Calculated properties

## Ga4C (R-3m, no. 166)
MACE-MPA-0 (machine-learned potential) results
relative energy E_rel (reference: P-43m structure): -55.77 meV per atom

## gamma′-Ni4N
SCAN results
remark: doubtful: it includes the strain energy of another functional's geometry
relative energy E_rel (reference: P-43m structure): -115.0 meV per atom

## Fe4N (Pm-3m, no. 221)
LDA results
remark: doubtful: it includes the strain energy of another functional's geometry
relative energy E_rel (reference: P-43m structure): -307.0 meV per atom